Calculated properties

According to B2GP-PLYP-D3(BJ)//ωB97X-D3(BJ), gaseous Al(tBu) (name: (tert-butyl)aluminium) has a vertical ionization energy of 7.15 eV and an adiabatic ionization energy of 6.92 eV.

According to HSE06-D3(BJ)//r2SCAN+rVV10, the etch step (*Si)3SiH + HCl(g) → (*Si)3SiCl + H2(g) (HCl replacing H) on Si(111), with one H on each top Si atom (1.15 nm² cell) (remark: r2SCAN+rVV10 missed its lab check on barriers) has an activation barrier (from the adsorbed state) of 1.39 eV, a transition-state energy (relative to the separated reactants) of 1.23 eV, a reverse barrier (from the adsorbed products) of 2.13 eV and an overall barrier (largest rise from any state to a later one, desorption included) of 1.39 eV.

According to r2SCAN with semicore states, an In atom (bonded to 6 O at 2.14 to 2.27 Å) in amorphous InGaZnO4 (cooled at 3 K/ps) (defect-free, quenched sample 5) (remark: such values missed their lab check, which had only other elements; a learned potential made the glass) has a quadrupole coupling C_Q of ¹¹⁵In of 196 MHz.

According to DFT (LDA), strontium-doped Hf0.25Zr0.75O2, monoclinic P21/c polymorph, 3.12% cation-site substitution, 1.56% of O sites vacant as compensation (zero stress, one Zr24Hf7SrO63 special quasirandom structure (SQS)) (remark: not checked against measurements) has a mean optical permittivity of 5.16.

At the r2SCAN+rVV10 level, cation-anion co-doped m-Hf0.5Zr0.5O2 (P21/c), V on 6.25% of cation sites, N on 3.12% of anion sites (zero stress, one Hf15Zr15V2O62N2 special quasirandom structure (SQS)) shows an effective coordination number of V of 3.1, a mean bond length of V of 1.771 Å, an effective coordination number of Hf of 6.7, a mean bond length of Hf of 2.129 Å, an effective coordination number of Zr of 6.7 and a mean bond length of Zr of 2.137 Å.

At the RPBE ΔSCF on r2SCAN+rVV10 geometries level, a C atom (in CHO2; bonded to H and 2 O) of reacted HCOOH (split into CHO2 (on Mo) and H (on O)) on Mo(110), with half a layer of O in threefold hollows (2×1) (coverage 0.89 per nm²) (remark: other products may be lower) shows a core-level C 1s binding energy (from the Fermi level, calibrated to one measured line) of 286.83 eV.

According to r2SCAN+rVV10, an m-ZrO2 (-111) slab in vacuum (P21/c, 5 cation layers) (1×2 in-plane supercell, unpassivated) (remark: not checked against measurements) has a surface energy (mean of both faces) of 1.36 J/m2, an energy relative to the bulk monoclinic (P21/c) phase of 377.3 meV per cation and a magnitude of the difference between its faces' vacuum levels of 0.00 eV.

According to CCSD(T)//ωB97X-D3(BJ), the gas-phase ion-pair formation e⁻ + AlH2(NEtMe2) → AlH2⁻ + NEtMe2⁺ + e⁻ (remark: not checked against measurements) has a thermochemical threshold energy at 0 K of 7.80 eV.

According to r2SCAN-D4//ωB97X-D3(BJ), the gas-phase dissociative electron attachment e⁻ + Ni(O)H → NiH⁻ + O (remark: not checked against measurements; a ground state's spin is unsure) has a thermochemical threshold energy at 0 K of 2.93 eV.

At the r2SCAN ΔSCF on r2SCAN+rVV10 geometries level, a Si atom (in ClH2Si; bonded to 2 H and Cl, and to O of the surface) of the adsorbed product of the step O-H* + SiH2Cl2 → O-SiH2Cl* + HCl on hydroxylated alpha-phase Al2O3 (0001) with 15.3 × 10¹⁴ bridging OH groups per cm² (0.73 nm⁻² coverage) (remark: its lab check passed, but had no case like this; the product may have lower forms) shows a core-level Si 2p3/2 binding energy (from the vacuum level of the adsorbate-free surface, calibrated to one measured line) of 106.39 eV.

At the rev-vdW-DF2 level, BBB* on Si-terminated CoSi2(111) (remark: this method missed its lab check; a pose that displaces a surface atom is lower) shows a formation energy (against BH3(g) and H2(g)) of -1.13 eV.

According to DFT-PBEsol, a single Al adatom on Al(111) with Ge in a quarter of its top layer (remark: not checked against measurements; the added element's arrangement is assumed) has a hopping diffusion barrier in the easiest direction of 0.091 eV and a barrier for exchange with a surface atom of 0.262 eV.

According to rev-vdW-DF2 on r2SCAN+rVV10 geometries, isolated Co atom on substrate-free 1T-ZrS2 single layer with a cross-layer S vacancy pair on nearest-neighbour top and bottom sites (remark: not checked against measurements; the empty opening is metastable) has a barrier to pass through the sheet from where it lands of 1.61 eV.

According to r2SCAN+rVV10 with HSE06 band edges, H on N's site in h-BN in P63/mmc has a highest stable charge of 2 e and a lowest stable charge of -1 e.

According to r2SCAN-D4/SMD//B3LYP-D4, the aqueous cleavage of the Ga-N bond of Ga(OH)2(H2O)-NH2 (a cluster model of GaN) by water (3 further explicit waters, in pure water, hydrolysis) (remark: this method missed its lab check; includes the metal's uptake of water; the metal may hold too few waters) has a Gibbs energy of the reactant complex relative to the separated reactants (25 °C) of 4.4 kJ/mol, a Gibbs energy of the transition state relative to the separated reactants (Ga-N breaks, 25 °C) of 39.7 kJ/mol and a Gibbs energy of the product complex relative to the separated reactants (25 °C) of 1.0 kJ/mol.

At the PBEsol + Landauer transport level, the asymmetric 41.0° grain boundary (1 -11 7)/(3 -3 1) (Σ57) in fcc Ir (remark: the same calculation in r2SCAN missed its lab check) shows a specific resistance of 0.612 fΩ m², a mean electron reflection probability (incident from the (1 -11 7) grain) of 55.9 %, a mean electron reflection probability (incident from the (3 -3 1) grain) of 55.0 % and a Landauer conductance per area of 0.9058 ×10¹⁵ S/m².

At the DFT-r2SCAN level, an O atom (bonded to 3 In; 3.05 Å from the defect) at interstitial H (charge -1; as a hydroxyl; nearest metals Zn at 2.4 Å, Zn at 2.4 Å, Zn at 2.6 Å, In at 2.6 Å and In at 2.7 Å) in amorphous oxide with a metal composition of In:Ga:Zn = 3:1:2 (remark: such values missed their lab check; a learned potential made the glass; it may ionize in a larger cell; metals trap two of the electrons, and in HSE06 such forms are almost never as stable as charge +1) shows a quadrupole coupling C_Q of ¹⁷O of 6.02 MHz and a field-gradient asymmetry η of 0.61.

According to LAK on r2SCAN geometries, a Ga atom (bonded to 4 O; 3.55 Å from the defect) at an O vacancy holding one H (charge +1; as H on metal; the missing O was bonded to 3 Ga; nearest metals Ga at 2.0 Å, Ga at 2.4 Å, Ga at 2.5 Å, Ga at 3.1 Å and Zn at 3.5 Å) in non-crystalline Ga-Zn oxide of metal composition Ga:Zn = 5:1 (remark: such values missed their lab check; a learned potential made the glass) has a quadrupole coupling C_Q of ⁷¹Ga of 6.4 MHz.

According to DFT-r2SCAN, interstitial Ti in zinc-blende GaP in F-43m (remark: the spin is unsure; a lower state may be missing) has a local moment on the Ti atom (charge +2, in its PAW sphere) of 1.36 μB, a local moment on the Ti atom (charge +1, in its PAW sphere) of 1.73 μB, a local moment on the Ti atom (charge 0, in its PAW sphere) of 1.27 μB and a local moment on the Ti atom (charge -1, in its PAW sphere) of 0.71 μB.

According to LAK on r2SCAN geometries, a Zn atom (bonded to 4 O; 1.98 Å from the defect) at an O vacancy (charge +2; the missing O was bonded to 4 Zn; nearest metals Zn at 2.0 Å, Zn at 2.4 Å, Zn at 2.4 Å, Zn at 2.5 Å and Zn at 3.2 Å) in amorphous In-Zn oxide (In:Zn = 1:5) (remark: such values missed their lab check; a learned potential made the glass; includes a lasting rearrangement of the glass; the sign means little, as η is near 1) has a quadrupole coupling C_Q of ⁶⁷Zn of 15.8 MHz.

According to scalar-relativistic r2SCAN, an isolated He⁰–Mn⁰ atom pair (lowest of the calculated electronic states) has a highest occupied orbital energy (2 Å apart) of -4.01 eV, a highest occupied orbital energy (2.2 Å apart) of -4.13 eV, a highest occupied orbital energy (2.4 Å apart) of -4.24 eV, a highest occupied orbital energy (2.6 Å apart) of -4.33 eV, a highest occupied orbital energy (2.8 Å apart) of -4.40 eV and a highest occupied orbital energy (3 Å apart) of -4.45 eV.

According to DFT-r2SCAN, C at the Mo(110)/α-quartz SiO2(0001) coincidence interface with O-terminated SiO2 (interfacial solute density of one atom per 1.19 nm², 17:6 surface cells in coincidence at 4.7°, SiO2 side strained by -0.9% and -4.3%) (remark: not checked against measurements; an idealized interface, with no sites tried inside the SiO2; the partner has distorted; the conductor would break within itself first; the fracture surfaces are metastable; the bare oxygen-rich face may have a lower form) has a free-surface segregation energy from an interstitial site in bulk Mo (negative if bound) (solute on the Mo fracture surface) of -1.83 eV.

According to r2SCAN+rVV10 on rescaled rev-vdW-DF2 geometries, inward C diffusion at Ru(0001) (1.7 × 10¹⁴ C atoms/cm², migration from the most favorable site no deeper than 2.15 Å to the most favorable one 2.15–4.3 Å deep) has an overall barrier (without zero-point energy) of 2.57 eV.

At the ωB97M-V without VV10//ωB97X-D3(BJ) level, gaseous BH2Br (name: bromoborane) (remark: not checked against measurements) shows a mean static electronic polarizability of 5.54 Å³.

At the RPBE//rev-vdW-DF2 level, a layer of SiH adsorbed on the nickel/silicon-terminated (010) face of NiSi (indexed with b < a < c) (in-plane cell area 1.16 nm²) (remark: not checked against measurements) shows a mean formation energy per adsorbate (0.9 per nm², against SiH4(g) and H2(g)) of -0.57 eV, a mean formation energy per adsorbate (6.9 per nm², against SiH4(g) and H2(g)) of -0.65 eV and a mean formation energy per adsorbate (13.9 per nm², against SiH4(g) and H2(g)) of -0.05 eV.

At the PBE0-D3(BJ) on r2SCAN+rVV10 geometries level, the reaction Si-O + H2O → Si-OH + H-O of one molecule with one Si-O bond in amorphous SiO2 (densified) (at the bond with the most stable TS found) (remark: barely checked against measurements; the glass is a bond-switching model; probably about 0.2 eV too low, to judge by coupled cluster on molecules) shows an activation barrier (from the molecule's lowest state beside the bond) of 0.52 eV.

According to r2SCAN+rVV10, one Ru atom on free-standing pristine monolayer h-BN, at 6% biaxial tension (at the transition state for passing through) has a distance from the sheet's mid-plane of 0.11 Å, a Bader charge of Ru of 0.30 e, a Hirshfeld moment of Ru of 1.50 μB, a net spin moment of 2 μB, a shortest Ru-B distance of 1.91 Å and a shortest Ru-N distance of 1.95 Å.

At the PBEsol on r2SCAN+rVV10 geometries level, a freestanding anatase (I41/amd) TiO2 (001) slab with 6 cation layers (6 adsorbed H2O per face in a 2×2 cell (57 Å²)) (remark: the same calculation in r2SCAN+rVV10 missed its lab check) shows a surface energy (mean of both faces, relative to the crystal and free H2O at 0 K) of -0.54 J/m2 and an energy change from the bare film (per H2O taken up, negative if favorable) of -0.972 eV.

At the binary-encounter-Bethe (BEB) theory on Hartree-Fock orbitals with an ωB97M-V threshold level, gaseous CF2Br (name: bromodifluoromethyl radical) (remark: not checked against measurements) shows a total electron-impact ionization cross section at 10 eV of 0.0237 Å², a total electron-impact ionization cross section at 12 eV of 0.156 Å², a total electron-impact ionization cross section at 15 eV of 0.796 Å², a total electron-impact ionization cross section at 20 eV of 1.97 Å², a total electron-impact ionization cross section at 30 eV of 4.04 Å² and a total electron-impact ionization cross section at 50 eV of 6.10 Å².

According to CCSD(T)//ωB97X-D3(BJ), the gas-phase dissociative electron attachment e⁻ + HfF(OH)3 → HfF(OH)2 + OH⁻ (remark: not checked against measurements) has a thermochemical threshold energy at 0 K of 3.94 eV.

According to DD-RSH-CAM + a hydrogenic model with r2SCAN's band mass, a gold substitutional on carbon in 3C-CSi in F-43m (remark: spin-orbit coupling matters here, and is left out; less sure for a partly filled d or f shell) has a transition level above valence band (+1/0) of 2.40 eV and a transition level below conduction band (+1/0) of 0.04 eV.

At the scalar-relativistic LDA level, an isolated O⁰–Lu⁰ atom pair (lowest-energy electronic solution found, head-on encounter, energy as E_CM) (remark: not checked against measurements) shows a distance of closest approach (at 1000 eV) of 0.4705 Å and a distance of closest approach (at 3000 eV) of 0.3203 Å.